Simulation summary

| Compound | Symmetry | experiment | Theory | Remark | Result |
|---|---|---|---|---|---|
| monoclinic BeSiAsP | #9 | - | HSE | - | calculated least direct gap 1.69 eV; density 3.36 g/cm³; energy above competing phases 4 meV/atom |
| orthorhombic ZnIn2SnO6 | #73 | - | HSE | - | calculated least direct gap 2.70 eV; calculated band gap with spin-orbit coupling 2.70 eV; density 6.86 g/cm³; energy above competing phases 30 meV/atom |
| Cs5BiO | Immm | - | HSE | - | calculated least direct gap 0.69 eV |
| rhombohedral Y3CrO6 | #148 | - | HSE | - | calculated least direct gap 5.04 eV |
| La3BiO6 | R-3 | - | HSE | - | calculated least direct gap 3.97 eV; density 6.66 g/cm³; energy above competing phases 59 meV/atom |
| rhombohedral CeSnPN | #166 | - | r2SCAN+rVV10 | - | calculated least direct gap 0.40 eV |
| monoclinic AuAsS | #11 | - | HSE | - | calculated least direct gap 0.82 eV |
| cubic ordered In0.75Al0.25Sb | #215 | - | HSE | - | calculated least direct gap 0.84 eV |
| Y2Ti3O9 | Pnma | - | HSE | - | calculated least direct gap 3.96 eV; density 4.75 g/cm³; energy above competing phases 54 meV/atom |
| chalcopyrite CaGeN2 | - | - | HSE | - | calculated least direct gap 3.91 eV |
| SrNdCrO4 | I4mm | - | HSE | 4f levels left out | calculated least direct gap 3.98 eV |
| TlBiS2 | R-3m | band gap = 0.4 eV | HSE06+D3 | - | calculated least direct gap 0.74 eV; density 7.67 g/cm³; energy above competing phases -18 meV/atom |
| KZrF5 | P-1 | - | PBE0 | - | calculated least direct gap 8.94 eV; calculated band gap with spin-orbit coupling 8.94 eV; density 3.83 g/cm³; energy above competing phases -23 meV/atom |
| B-type lutetium oxide | - | Lu2O3 (cubic, Ia-3): band gap = 5.8 eV, density = 9.41 g/cm³ (298 K) | HSE | - | calculated least direct gap 5.69 eV; density 10.19 g/cm³; energy above competing phases 56 meV/atom |
| orthorhombic MgVO3 | #63 | - | r2SCAN+U | - | calculated least direct gap 2.53 eV |
| tetragonal Tl2CdSnTe4 | #121 | - | HSE | - | calculated least direct gap 0.91 eV |